| Formula | Space group | Theory | Result |
|---|---|---|---|
| Tl(PF<sub>6</sub>)Kr<sub>2</sub> | Fm-3m, no. 225 | HSE06 | computed minimum direct energy gap 7.92 eV |
| Na3Mn2O5 | P1 | r²SCAN+U | volume per atom 10.4 Å³ per atom |